DFT results

AuGa$_{5}$Te$_{8}$ [No. 5], neutral tellurium self-interstitial, 56-site supercell | r²SCAN | computed energy of the lowest unoccupied state relative to the highest occupied state: 0.070 eV
MnB$_{4}$(010) surface [No. 58], 13.3 Å thin film | PBEsol | surface energy γ: 4.21 J/m2